DFT results

1. F5Na [I41/amd]: MACE-MPA-0 (machine-learned potential) (remark: doubtful: it relaxed to a cell whose proportions differ from the given one's by over 8%) volume 14.8 Å³ per atom
2. CrGaF6 [P3]: hybrid DFT (HSE06) largest spin moment on one atom 2.859 μB, energy relative to the R-3 order 0.316 meV/atom
3. GeBiSbS4, sheet: SCAN+rVV10 (remark: doubtful) electron affinity 5.99 eV
4. CdN3 [P21/c], under 12 GPa: PET-OMat-S+D3(BJ) (machine-learned potential) volume 12.2 Å³ per atom